HSE06, of the electrons alone, at long wavelengths predicts that CCa2F2N2 [P-3m1] has a n_max − n_min of 0.190 and a refractive index n of 1.593.
HSE gives Ag2CdI4 [I-4] a theoretical smallest direct gap of 2.86 eV.
r²SCAN, for the best-conducting or the mean polarisation predicts that Mg3Pt3Sb2Sn [Imm2] has a lowest plasmon resonance energy (max-conductivity or avg. polarization) of 2.40 eV.
r²SCAN predicts that Rh2Th [P63/mmc] has a magnetization M of 0.0 μ_B/atom.
r²SCAN predicts that BiCa4OSb [I4mm] has a ΔE_f of -1.8 eV/atom.
r²SCAN predicts that AgLaLi2 [Cmcm] has a pressure coefficient dν/dP of the highest optical mode at Γ of 18.95 cm⁻¹ per GPa, a Grüneisen parameter γ of the highest Γ-point mode of 1.54, a pressure slope dν/dP of the highest-wavenumber Raman band of 10.16 cm⁻¹ per GPa, a lowest mode Grüneisen parameter among Γ-point phonons above 50 cm⁻¹ of -0.40 and a B (hydrostatic compression) of 27 GPa.
r²SCAN predicts that Ca3O12Sc2Ti3 [P1] (remark: without LO-TO splitting) has a maximum zone-center phonon frequency (no LO-TO splitting) of 777 1/cm.
GGA-PBEsol predicts that GaLi5Pd2 [P-4m2] (wavelength: 633, thickness: 10) has a smallest eigenvalue of the plasma frequency tensor of 4.86 eV, an E_p,mid/E_p,max of the three principal plasma energies of 1, a reflectance (633 nm) of 75 %, a localized surface plasmon resonance quality factor −ε_1/ε_2 at 633 nm of 1.43, a L* of 87 and an a* value of 3.